Calculations on the reaction Al(CH3CH(CH2)CH3)3* + TiCl4* → Al(CH3CH(CH2)CH3)3Cl* + TiCl3* on Al-terminated Al3Ti(110) with rev-vdW-DF2 (remark: the saddle is only one stage's, and another may be higher; DFT didn't follow the whole path) yield a transition-state Ti–Cl bond length for the bond being broken of 4.56 Å, a transition-state Al–Cl distance for the bond being formed of 2.41 Å, a ν‡ (magnitude of the imaginary frequency, fixed slab) of 37 cm⁻¹, a net Bader charge of the adsorbate at the transition state of -1.81 e and a zero-point energy contribution to the forward activation barrier of -0.07 eV.
With rev-vdW-DF2, we obtain for the reaction TiCpCl2* → TiCpCl* + Cl* on Si-terminated C54-TiSi2(111) a transition-state Ti–Cl bond length for the bond being broken of 3.42 Å, a ν‡ (magnitude of the imaginary frequency, fixed slab) of 34 cm⁻¹, a net Bader charge of the adsorbate at the transition state of -0.30 e and a zero-point energy contribution to the forward activation barrier of -0.02 eV.
Calculations on TiCl4* + AlCl2* -> AlCl3* + TiCl3* on γ-TiAl(110) with Al termination with rev-vdW-DF2 yield a transition-state Ti–Cl bond length for the bond being broken of 3.24 Å, a transition-state Cl–Al distance for the bond being formed of 2.32 Å, a ν‡ (magnitude of the imaginary frequency, fixed slab) of 29 cm⁻¹, a net Bader charge of the adsorbate at the transition state of -2.30 e and a zero-point energy contribution to the forward activation barrier of -0.01 eV.
Calculations on the reaction TiCl* + H* → Ti* + HCl* on N/Ti-terminated TiN(100) with rev-vdW-DF2 (remark: the saddle is only one stage's, and another may be higher; freeing the products takes more than this barrier; DFT didn't follow the whole path; a reactant or product has no intact minimum) yield a transition-state Ti–Cl bond length for the bond being broken of 2.31 Å, a transition-state Cl–H distance for the bond being formed of 1.83 Å, a ν‡ (magnitude of the imaginary frequency, fixed slab) of 503 cm⁻¹, a net Bader charge of the adsorbate at the transition state of 0.17 e and a zero-point energy contribution to the forward activation barrier of -0.12 eV.